DFT results

SnHfSi2O8 [Cm]
functional: DFT-LDA
remark: doubtful: it includes the strain energy of another functional's geometry
configurational energy relative to the ordered Pm structure containing 22% unlike pairs: 2.602 meV atom⁻¹